First-principles data

[SevenNet-l3i5+D3(BJ) (machine-learned potential)] BeIBr [Ima2, #46]: energy of mixing from BeBr2 and BeI2 in the Ibam structure = 3.597 meV/atom